Crystal	Space group	Case	Theory	Remark	Formation energy E_f [eV]
PdGa₄Al intermetallic	I4/mcm	neutral gallium on the aluminum site (Ga_Al), 24-atom supercell, referenced to the pure elements	HSE06	doubtful: it includes the strain energy of another functional's geometry	0.22
CoRaTeO₆	P312	neutral interstitial copper atom (Cuᵢ), 27-atom supercell, referenced to the pure elements	LAK	doubtful: it includes the strain energy of another functional's geometry	2.08
Y3Mn2Ge7	P2/m	neutral Y on the Mn site, 24-atom simulation cell, with respect to the elemental phases	PBEsol	-	1.56
Ru₃PtGa₄ intermetallic	R3̄m	neutral vacancy on the gallium sublattice (V_Ga) (8-fold site), 32-atom supercell, referenced to the pure elements	r²SCAN	doubtful	2.46
Cu₆Zn₆In intermetallic	C2/m	neutral vacancy on the zinc sublattice (V_Zn) (site 1 of 3), 26-atom supercell, referenced to the pure elements	MACE-MPA-0 (machine-learned potential)	-	0.56
TiMo₂Pt intermetallic	P4₂/mmc	neutral vacancy on the molybdenum sublattice (V_Mo), 32-atom supercell, referenced to the pure elements	r²SCAN	-	2.21
MgHfZr6	P4/mmm	neutral Zr-on-Hf antisite, 32-atom cell, from the pure elements	r2SCAN+D3(BJ)+SOC	-	0.03
indium gallium aluminum phosphide In₄Ga₂AlP₇	R3m	neutral vacancy on the phosphorus sublattice (V_P) (site 3 of 7), 42-atom supercell, referenced to the pure elements	PBEsol	doubtful	2.26
TiSi₃O₈	P3	neutral vacancy on the oxygen sublattice (V_O) (site 1 of 4), 36-atom supercell, referenced to the pure elements	r²SCAN	-	5.74
Sr3Mg9Zn2	Immm	neutral Mg-on-Zn antisite, 42-atom cell, from the pure elements	AM05	doubtful: it includes the strain energy of another functional's geometry	0.15
TaFe2Ni9	P4/mmm	neutral Fe vacancy, 48-atom cell, from the pure elements	PBEsol	-	1.59
titanium tantalum aluminum carbide TiTa₂AlC₂	P6₃/mmc	neutral vacancy on the carbon sublattice (V_C), 48-atom supercell, referenced to the pure elements	HSE06	doubtful: it includes the strain energy of another functional's geometry	1.98
ZrRhNiIn intermetallic	F4̄3m	neutral vacancy on the rhodium sublattice (V_Rh), 32-atom supercell, referenced to the pure elements	LDA	doubtful: it includes the strain energy of another functional's geometry	1.55
lead cadmium tin telluride Pb₂CdSnTe₄	R3m	neutral cadmium on the tellurium site (Cd_Te) (next to 3 Cd and 3 Pb), 32-atom supercell, referenced to the pure elements	PBEsol	-	1.69
Ba₂AuIn₃Al₄ intermetallic	P4̄m2	neutral interstitial nitrogen atom (Nᵢ), 30-atom supercell, referenced to the pure elements	r²SCAN	-	-0.56
antifluorite IrK₂Br₆	-	neutral vacancy on the iridium sublattice (V_Ir), 36-atom supercell, referenced to the pure elements	r2SCAN+SOC	doubtful: it includes the strain energy of another functional's geometry	4.99